Simulation summary

| Crystal | Case | Method | Ionization potential [eV] |
|---|---|---|---|
| SnS | 2D sheet, uniaxial strain of +0.8% parallel to the shortest primitive vector | LDA | 4.82 |